Calculated properties

1. SnSi₅Ge₆ in C2: GFN1-xTB (tight binding) volume per atom 23.7 A^3/atom